Si(100)-2×1:H, with a single H on every dimer atom, reaction BuSH → SBu* + H* (by S-H scission, opening one of the surface's Si-Si bonds; BuSH = butanethiol), 1.18 nm² cell, gas at 10 Pa
functional: transition-state theory on optB88-vdW//r²SCAN+rVV10
remark: r2SCAN+rVV10 missed its lab check on sticking probabilities
log10 of net reaction events per site per second at 150 °C, disregarding competing reactions: -10.7
log10 of net reaction events per site per second at 250 °C, disregarding competing reactions: -8.7
log10 of net reaction events per site per second at 350 °C, disregarding competing reactions: -7.3
log10 of net reaction events per site per second at 450 °C, disregarding competing reactions: -6.8

amorphous SiO2 with 4.1 OH per nm², reaction O-H* + Hf(MeCp)2Me(OMe) → O-Hf(MeCp)2(OMe)* + CH4 (Hf(MeCp)2Me(OMe) = methoxo(methyl)bis(methylcyclopentadienyl)hafnium) at a full inhibitor layer of acetic acid (bound by AcOH + OH* → C2H3O2* + H2O; 3.4 per nm²), less one molecule per cell,, 1.45 nm² cell, gas at 10 Pa
functional: transition-state theory on r²SCAN+rVV10
remark: not checked against measurements; one patch of a glass that a learned potential made; the slab has a lower form; with estimated vibrations
log10 of net reaction events per site per second at 150 °C, disregarding competing reactions: -2.5
log10 of net reaction events per site per second at 250 °C, disregarding competing reactions: -2.4
log10 of net reaction events per site per second at 350 °C, disregarding competing reactions: -2.3

a-Si3N4 with 4.3 NH2/nm² and 4.3 NH/nm², reaction N-H* + HfCp2Cl2 → N-Hf(C5H5)2Cl* + HCl (HfCp2Cl2 = dichlorobis(cyclopentadienyl)hafnium) at a full inhibitor layer of acetylacetone (enol) (bound by Hacac + NH2* → C5H7O2* + NH3; 3.4 per nm²), 1.16 nm² cell, gas at 10 Pa
functional: transition-state theory on HSE06-D3(BJ)//r²SCAN+rVV10
remark: not checked against measurements; from a constrained structure, not a true saddle; its edge-sharing tetrahedra may be unusually reactive; one patch of a glass that a learned potential made; the final products' energy is unknown; the slab has a lower form; with estimated vibrations
log10 of net reaction events per site per second at 150 °C, disregarding competing reactions: -101.9
log10 of net reaction events per site per second at 250 °C, disregarding competing reactions: -82.9
log10 of net reaction events per site per second at 350 °C, disregarding competing reactions: -70.0

bare Ru(0001) slab, reaction [C2H5S]* + HfCl4 → Cl* + [C2H5S]HfCl3 at a full inhibitor layer of ethanethiol (bound by EtSH → C2H5S* + ½ H2; 6.3 per nm²), less one molecule per cell,, 1.57 nm² cell, gas at 10 Pa
functional: transition-state theory on optB88-vdW//r²SCAN+rVV10
remark: not checked against measurements; no saddle was found; the products lie above the transition state; with estimated vibrations
log10 of net reaction events per site per second at 150 °C, disregarding competing reactions: -8.3
log10 of net reaction events per site per second at 250 °C, disregarding competing reactions: -5.6
log10 of net reaction events per site per second at 350 °C, disregarding competing reactions: -3.8